formula; space group; measured; theory; remark; result
SiTeSe(10-1) slab; Cc; -; r2SCAN+rVV10; may be polar; surface energy 0.51 J/m²
Ba2ZnS3; Pnma; density 4.52 g/cm³ (orthorhombic, calculated from lattice parameters); DFT (r2SCAN); -; "density 4.49 g/cm³; energy above competing phases -15 meV/atom; cohesive energy 4.35 eV/atom"